{"formula": "C54 titanium digermanide", "sg": "Fddd, orthorhombic", "case": "with a the shortest axis and c the longest", "xc": "r2SCAN with spin–orbit coupling", "remark": "not checked against measurements", "product of bulk resistivity and electron mean free path for current along a, with constant mean free path [×10⁻¹⁶ Ω m²]": 12.8, "b-axis ρ₀λ figure of merit in the constant-mean-free-path approximation [×10⁻¹⁶ Ω m²]": 14.9, "product of bulk resistivity and electron mean free path for current along c, with constant mean free path [×10⁻¹⁶ Ω m²]": 15.4, "orientation-averaged ρ₀λ figure of merit in the constant-mean-free-path approximation [×10⁻¹⁶ Ω m²]": 14.3}
{"formula": "C2H6 adsorbed on bare GaN(10-10)", "case": "coverage 1.01 per nm², intact", "xc": "HSE06-D3//r2SCAN+rVV10", "remark": "not checked against measurements", "adsorption energy (negative if bound) [eV]": -0.45}